Calculated properties

[DD-RSH-CAM] monoclinic As2Te3, Ba atom occupying an As lattice site (BaAs), 4i site, CN = 3 (Te), mean d = 2.67 Å (remark: a lower state may be missing; a charge may not be stable; a further charge may be stable; this method missed its lab check): most positive stable charge state = 1 e, lowest thermodynamically stable charge state = -1 e